Calculated properties

LDA predicts that a bilayer of α-In2Se3-type Ga2Se3 (fourfold side down) sliding from AbBcA BaAcB to AbBcA CbBaC stacking (sites lettered from the bottom, anions in capitals) (remark: not checked against measurements; rough, as the gap is nearly or fully closed) has a change in the electrostatic potential offset (upper vacuum plateau minus lower) of -9.7 mV, an out-of-plane 2D switchable polarisation (magnitude of ΔP$_{z}$/2) of 0.043 pC/m and a peak interlayer shear stress (out of AbBcA BaAcB stacking) of 313 MPa.

r2SCAN+rVV10 predicts that a bilayer of α-In2Se3 (fourfold side down) sliding from AbBcA BaAcB to AbBcA CbBaC stacking (sites lettered from the bottom, anions in capitals) (remark: not checked against measurements; rough, as the gap is nearly or fully closed; a layer's own planes slip at some shifts, so it may keep its form only by symmetry) has a change in the electrostatic potential offset (upper vacuum plateau minus lower) of -9.9 mV, an out-of-plane 2D switchable polarisation (magnitude of ΔP$_{z}$/2) of 0.044 pC/m, an interlayer binding energy (in AbBcA BaAcB stacking) of 15.72 meV/Å² and a peak interlayer shear stress (out of AbBcA BaAcB stacking) of 309 MPa.

rev-vdW-DF2 gives an antiparallel HfSe$_{2}$ bilayer undergoing an interlayer translation from the AbC AcB to the AbC BaC registry (at -2% biaxial strain, sites lettered from the bottom, anions in capitals) (remark: not checked against measurements; rough, as the gap is nearly or fully closed) a change in the electrostatic potential offset (upper vacuum plateau minus lower) of -188.5 mV and an out-of-plane 2D switchable polarisation (magnitude of ΔP$_{z}$/2) of 0.834 pC/m.

HSE06-D3(BJ) on r2SCAN+rVV10 geometries gives an antiparallel PtSe$_{2}$ bilayer undergoing an interlayer translation from the AbC AcB to the AbC BaC registry (under a vertical pressure of 1 GPa, sites lettered from the bottom, anions in capitals) (remark: not checked against measurements) a change in the electrostatic potential offset (upper vacuum plateau minus lower) of -210.7 mV and an out-of-plane 2D switchable polarisation (magnitude of ΔP$_{z}$/2) of 0.933 pC/m.